{"compound": "CsSeO2F", "space_group": "No. 11", "method": "the Bethe-Salpeter equation (on r2SCAN's bands)", "total oscillator strength per unit volume of the lowest-energy bright exciton [per nm³]": 0.36, "exciton singlet–triplet splitting [meV]": 817.3, "lowest bright exciton oscillator strength for optimally polarised light [per nm³]": 1.1, "Eb^BSE (lowest singlet exciton) [eV]": 2.354, "splitting between the lowest singlet and the lowest bright exciton [meV]": 0.000}
{"compound": "Ba5Re3O15Br", "space_group": "No. 185", "method": "the Bethe-Salpeter equation (on r2SCAN's bands)", "total oscillator strength per unit volume of the lowest-energy bright exciton [per nm³]": 0.27, "exciton singlet–triplet splitting [meV]": 1133.8, "lowest bright exciton oscillator strength for optimally polarised light [per nm³]": 0.4, "Eb^BSE (lowest singlet exciton) [eV]": 1.509, "splitting between the lowest singlet and the lowest bright exciton [meV]": 258, "splitting between the lowest singlet and the first non-dark singlet [meV]": 197}
{"compound": "NaGaOSe", "space_group": "No. 26", "method": "the Bethe-Salpeter equation (on r2SCAN's bands)", "total oscillator strength per unit volume of the lowest-energy bright exciton [per nm³]": 1.48, "exciton singlet–triplet splitting [meV]": 50.9, "lowest bright exciton oscillator strength for optimally polarised light [per nm³]": 4.4, "Eb^BSE (lowest singlet exciton) [eV]": 0.255, "splitting between the lowest singlet and the lowest bright exciton [meV]": 0.000, "splitting between the lowest singlet and the first non-dark singlet [meV]": 0.000}
{"compound": "alpha-Sr2P2O7", "method": "the Bethe-Salpeter equation (on r2SCAN's bands)", "total oscillator strength per unit volume of the lowest-energy bright exciton [per nm³]": 0.24, "exciton singlet–triplet splitting [meV]": 74.6, "lowest bright exciton oscillator strength for optimally polarised light [per nm³]": 0.7, "Eb^BSE (lowest singlet exciton) [eV]": 0.923, "splitting between the lowest singlet and the lowest bright exciton [meV]": 529, "splitting between the lowest singlet and the first non-dark singlet [meV]": 415}
{"compound": "Hg2BOF3", "space_group": "No. 11", "method": "the Bethe-Salpeter equation (on r2SCAN's bands)", "total oscillator strength per unit volume of the lowest-energy bright exciton [per nm³]": 3.14, "exciton singlet–triplet splitting [meV]": 451.0, "lowest bright exciton oscillator strength for optimally polarised light [per nm³]": 9.4, "Eb^BSE (lowest singlet exciton) [eV]": 0.819, "splitting between the lowest singlet and the lowest bright exciton [meV]": 0.000, "splitting between the lowest singlet and the first non-dark singlet [meV]": 0.000}
{"compound": "stibioclaudetite (SbAsO3)", "method": "the Bethe-Salpeter equation (on r2SCAN's bands)", "total oscillator strength per unit volume of the lowest-energy bright exciton [per nm³]": 0.91, "exciton singlet–triplet splitting [meV]": 457.9, "lowest bright exciton oscillator strength for optimally polarised light [per nm³]": 2.7, "Eb^BSE (lowest singlet exciton) [eV]": 0.465, "splitting between the lowest singlet and the lowest bright exciton [meV]": 81}
{"compound": "Cs3VO3Se", "space_group": "No. 161", "method": "the Bethe-Salpeter equation (on r2SCAN's bands)", "total oscillator strength per unit volume of the lowest-energy bright exciton [per nm³]": 0.42, "exciton singlet–triplet splitting [meV]": 253.4, "lowest bright exciton oscillator strength for optimally polarised light [per nm³]": 1.2, "Eb^BSE (lowest singlet exciton) [eV]": 2.111, "E(first bright exciton) − E(S1) [meV]": 397}
{"compound": "Tl3VO4", "space_group": "No. 44", "method": "the Bethe-Salpeter equation (on r2SCAN's bands)", "total oscillator strength per unit volume of the lowest-energy bright exciton [per nm³]": 1.88, "lowest bright exciton oscillator strength for optimally polarised light [per nm³]": 5.6, "Eb^BSE (lowest singlet exciton) [eV]": 0.379, "splitting between the lowest singlet and the lowest bright exciton [meV]": 0.000}